{"formula": "Br-terminated Si(111) (one Br per surface Si atom)", "case": "etch step (*Si)3SiBr + HF(g) → (*Si)3SiF + HBr(g) (HF replacing Br), 1.15 nm² cell", "xc": "transition-state theory on RPBE//r2SCAN+rVV10", "remark": "r2SCAN+rVV10 missed its lab check on barriers; a higher saddle may lie on the way", "log10 of the reaction rate per free site in s⁻¹ from the gas phase at 1 Torr and 25 °C": -30.1, "log10 of the reaction rate per free site in s⁻¹ from the gas phase at 1 Torr and 250 °C": -16.1, "log10 of the reaction rate per free site in s⁻¹ from the gas phase at 1 Torr and 600 °C": -8.5}